{"compound": "wurtzite GaN", "space_group": "P63mc", "system": "Co on Ga's site, charge +1, spin 5/2, about C3v symmetry, nucleus: Ga with 4 N at 1.93 to 1.98 Å, 3.2 Å from the atom with the most spin, mean of 6 alike", "method": "DD-PBE0 on HSE06 geometries", "remark": "the isotropic part lacks core polarization", "isotropic hyperfine parameter a(⁶⁹Ga) [MHz]": -2.55, "⁶⁹Ga anisotropic hyperfine parameter b (A∥ = a + 2b) [MHz]": 1.60}
{"compound": "Si on C's site near the interface of SiO2 on 4H-SiC(1-100)", "system": "5.6 Å into the 4H-SiC from interface 2, at a site bonded to 4 Si, Fermi level at the VBM of 4H-SiC, against Si and graphite", "method": "HSE", "remark": "one site in one model; not checked against measurements", "ΔH_f (q = +2) [eV]": 4.08, "ΔH_f (q = +1) [eV]": 3.89, "ΔH_f (q = 0) [eV]": 4.23}
{"compound": "reaction Al(N(CH3)2)3* → Al(N(CH3)2)2* + N(CH3)2* on Al-terminated RuAl(100) precovered with 14.9 Al per nm²", "system": "lateral cell area: 1.61 nm²", "method": "r2SCAN+rVV10//rev-vdW-DF2", "remark": "the same calculation in rev-vdW-DF2 missed its lab check on clean surfaces' barriers; the layer is metastable", "transition-state energy referenced to the vapor-phase reactant [eV]": -1.73, "change in transition-state energy from the clean surface, with both energies relative to the gas [eV]": 0.46}
{"compound": "theta-aluminum oxide", "system": "Si at the Al position, charge 0, spin 1/2, on the Al site with 4 O at a mean 1.77 Å, about C1 symmetry, nucleus: O with 1 Si at 1.70 Å and 2 Al at 1.82 to 1.83 Å, 1.7 Å from the atom with the most spin", "method": "r2SCAN on HSE06 geometries", "remark": "this charge is never the stable one; in a test radical the isotropic part was over 25% off the all-electron value", "isotropic hyperfine parameter a for ¹⁷O [MHz]": -172, "anisotropic ¹⁷O hyperfine coupling constant b (A∥ = a + 2b) [MHz]": -14.9}
{"compound": "O interstitial in amorphous In-Ga-Zn-O (In:Ga:Zn = 1:3:2)", "method": "HSE06 (relaxed in HSE06)", "remark": "a learned potential made the glass; not checked against measurements, and a related check on crystals missed", "SD of the (0/-1) CTL over sites [eV]": 0.28, "width (standard deviation) of the distribution over sites of VBM-referenced (0/-1) transition levels [eV]": 0.31, "width (standard deviation) of the distribution over sites of VBM-referenced (-1/-2) transition levels [eV]": 0.27}
{"compound": "rearranged amorphous SiO2 with free OH, then modified by adding 2.8 HCl per nm²", "system": "recoil ejection of HCl from the surface, 0 K, 1.45 nm² cell, kick of HCl as one unit along the outward surface normal, not covalently bound, Cl 1.35 Å beneath the topmost atom", "method": "HSE06 on r2SCAN geometries", "remark": "not checked against measurements; a learned potential made the glass", "rigid separation energy of neutral HCl from the surface (no atoms relaxed) [eV]": 0.59}
{"compound": "tantalum hemicarbide", "space_group": "P-3m1", "system": "V_Ta–F complex, F coordination: 3 Ta, incl. E_f(V_Ta) vs. elemental Ta, F source: F2 gas", "method": "r²SCAN", "remark": "not checked against measurements", "E_sol (no ZPE) [eV]": 1.56, "solution energy E_sol including zero-point energy [eV]": 1.59}
{"compound": "interstitial O in amorphous In-Ga-Zn oxide (In:Ga:Zn = 2:1:2)", "system": "at a site where it rests at charge 0 as a peroxide ion, with O bonded to Ga at 2.12 Å, In at 2.23 Å, and O bonded to Ga at 1.94 Å, Zn at 1.97 Å", "method": "r²SCAN", "remark": "a learned potential made the glass; not checked against measurements, and a related check on crystals missed; one site in one model", "(2-/0) defect level above the top of the valence band [eV]": 0.43}
{"compound": "gaseous W(CO)4(PMe3)", "system": "name: tetracarbonyl(trimethylphosphine)tungsten", "method": "binary-encounter-Bethe (BEB) theory on Hartree-Fock orbitals with an ωB97M-V threshold", "remark": "not checked against measurements", "total electron impact ionisation cross-section at 8 eV [Å²]": 0.402, "total electron impact ionisation cross-section at 10 eV [Å²]": 1.82, "total electron impact ionisation cross-section at 12 eV [Å²]": 3.15, "total electron impact ionisation cross-section at 15 eV [Å²]": 5.15, "total electron impact ionisation cross-section at 20 eV [Å²]": 10.0, "total electron impact ionisation cross-section at 30 eV [Å²]": 18.6}
{"compound": "amorphous ternary oxide containing indium and gallium in a mole ratio of 1 to 2", "system": "O atom (bonded to 1 In and 2 Ga; 3.76 Å from the defect) at an O vacancy (charge 0; the missing O was bonded to 2 In and 1 Ga; nearest metals Ga at 1.6 Å, In at 1.7 Å, In at 2.7 Å, In at 2.9 Å and Ga at 3.4 Å)", "method": "r²SCAN", "remark": "such values missed their lab check; a learned potential made the glass", "¹⁷O C_Q [MHz]": 5.30, "electric field gradient asymmetry parameter": 0.42}
{"compound": "cubic diamond (carbon)", "system": "complex formed by the H interstitial and a substitutional N atom, charge +1, C3v symmetry, local vibrational mode: the only one, mainly a stretch of N-H", "method": "HSE06 at r2SCAN's lattice", "remark": "rough, as the stretch pulls hard on its neighbours", "ν_harm [cm^-1]": 2660}
{"compound": "amorphous ternary oxide containing indium and gallium in a mole ratio of 1 to 1", "system": "Ga atom (bonded to 4 O at 1.83 to 1.88 Å) (the lower in coupling of 2 such), defect-free, melt-quenched sample 6", "method": "LAK on r2SCAN geometries", "remark": "such values missed their lab check; a learned potential made the glass", "gallium-71 quadrupolar coupling C_Q [MHz]": 21.9}